Computed values

formula & symmetry & method & heat of formation [eV atom⁻¹] \\
\hline
Li2VNbSe6 & P4/m, tetragonal & DFT (PBEsol) & -0.64 \\